Computed values

r2SCAN meta-GGA run on orthorhombic ScPtAg in Cmcm, orthorhombic finished: bulk elastic modulus = 123 GPa